Computed values

[Sn(NH3)4]²⁺ + NH3 = [Sn(NH3)5]²⁺ (aqueous) by ωB97M-V/SMD//B3LYP-D4 with 12 explicit outer waters (remark: this method missed its lab check; the method's mean absolute error on like measurements is 1.8 log units) → log stability constant (log₁₀ K) at 25 °C 0.8, standard-state reaction Gibbs free energy (25 °C) -4.7 kJ/mol
cubic ZnS (F-43m, cubic), slip by 1/2[1-10] on the (110) plane by r²SCAN (remark: not checked against measurements) → γ_us (normal relaxation only) 1162 mJ/m², fractional slip displacement at the energy maximum, relaxed only along the plane normal 0.5, ideal shear strength (atoms relaxed only normal to the slip plane) 10.52 GPa
amorphous Ta2O5 with 4.7 OH per nm², dichlorobis(cyclopentadienyl)hafnium adsorbed, 1.27 nm² cell, gas at 10 Pa by transition-state theory on optB88-vdW//r2SCAN+rVV10 (remark: not checked against measurements; one patch of a glass that a learned potential made; the slab has a lower form) → log10 θ_mol,eq (fractional, non-reactive) at 250 °C -0.3
(100) twin grain boundary of β-Ga2O3 by r²SCAN → radius of the largest interstitial hole, to the nearest nucleus 1.92 angstrom